Simulation summary

Crystal	Theory	Remark	0 K thermochemical limit for the reaction [eV]
EI fragmentation FeBr2(CO)2 + e⁻ → [CO]⁺ + FeBr2(CO) + 2e⁻ (gas phase)	CCSD(T)//ωB97X-D3(BJ)	not checked against measurements	14.60